Computed values

Ti2NiPtSi2 [P-4m2] by DFT-PBE → energy of mixing from TiNiSi and TiPtSi in the F-43m structure 17.19 meV/atom